Computed values

Within DFT-r2SCAN, a slab cut parallel to the (110) plane of Zr2MoCu intermetallic (about 7 Å thick, with zinc in place of the outermost copper) is found to have a density of states within about 0.2 eV of the Fermi level of 0.926 states/eV per atom. Within DFT-r2SCAN, a (010) film of Y3Si (about 14 Å thick) is found to have a calculated band gap of 0.00 eV.